Compound; Symmetry; Theory; Result; measured
CdInBiTe; No. 160; r²SCAN; "crystal density 6.326 g/cm^3; avg. NN distance rNN 2.881 angstrom; cell parameter a 4.713 angstrom; c lattice constant 23.09 angstrom; average of the 4 shortest interatomic distances from the Bi site 2.889 angstrom"; -
Ti2VC2Si; No. 187; r²SCAN; "crystal density 4.816 g/cm^3; avg. NN distance rNN 2.169 angstrom; cell parameter a 3.032 angstrom; c lattice constant 17.21 angstrom; average of the 3 shortest interatomic distances from the V site 2.041 angstrom"; -
Lu2N; I41/amd; r²SCAN; "crystal density 10.82 g/cm^3; avg. NN distance rNN 2.349 angstrom; cell parameter a 4.685 angstrom; c lattice constant 10.18 angstrom; average of the 3 shortest interatomic distances from the Lu site 2.357 angstrom"; -
CsGeF3; No. 11; r²SCAN; "crystal density 3.828 g/cm^3; avg. NN distance rNN 2.088 angstrom; cell parameter a 5.204 angstrom; unit cell dimension b 6.005 angstrom; c lattice constant 7.688 angstrom; angle between the a and c axes of the conventional cell 108.5 °"; -
vanadium pentoxide (V2O5); No. 12; GGA-PBEsol; "crystal density 3.064 g/cm^3; avg. NN distance rNN 1.698 angstrom; cell parameter a 7.580 angstrom; unit cell dimension b 6.241 angstrom; c lattice constant 5.090 angstrom; angle between the a and c axes of the conventional cell 125.0 °"; V2O5 (Pmmn): density 3.35 g/cm³ (298 K)
SrCa3Ag6In2; No. 6; r²SCAN; "crystal density 6.087 g/cm^3; avg. NN distance rNN 2.918 angstrom; cell parameter a 7.514 angstrom; unit cell dimension b 4.728 angstrom; c lattice constant 8.353 angstrom; angle between the a and c axes of the conventional cell 94.28 °"; -
Zr4GaGeC2; P-6m2; GGA-PBEsol; "crystal density 6.738 g/cm^3; avg. NN distance rNN 2.441 angstrom; cell parameter a 3.303 angstrom; c lattice constant 13.86 angstrom; average of the 12 shortest interatomic distances from the Ge site 3.094 angstrom"; -
BiSb3SeTe5; No. 8; r²SCAN+D3(BJ); "crystal density 6.603 g/cm^3; avg. NN distance rNN 2.996 angstrom; cell parameter a 20.77 angstrom; unit cell dimension b 4.265 angstrom; c lattice constant 7.384 angstrom; angle between the a and c axes of the conventional cell 96.73 °"; -
Mg4AuCu3; P4/mmm; r²SCAN; "crystal density 6.382 g/cm^3; avg. NN distance rNN 2.725 angstrom; cell parameter a 4.430 angstrom; c lattice constant 6.427 angstrom; average of the 8 shortest interatomic distances from the Au site 2.760 angstrom"; -
Ca2SeTe; No. 166; r²SCAN; "crystal density 4.061 g/cm^3; avg. NN distance rNN 3.051 angstrom; cell parameter a 4.355 angstrom; c lattice constant 21.42 angstrom; average of the 6 shortest interatomic distances from the Ca site 3.085 angstrom"; -
ZrCu2Ge; P63/mmc; r²SCAN; "crystal density 7.984 g/cm^3; avg. NN distance rNN 2.543 angstrom; cell parameter a 4.098 angstrom; c lattice constant 8.320 angstrom; average of the 6 shortest interatomic distances from the Ge site 2.491 angstrom"; -
Cu2SiSe2Te; No. 44; r²SCAN; "crystal density 5.444 g/cm^3; avg. NN distance rNN 2.369 angstrom; cell parameter a 4.007 angstrom; unit cell dimension b 11.74 angstrom; c lattice constant 5.716 angstrom; average of the 4 shortest interatomic distances from the Si site 2.438 angstrom"; -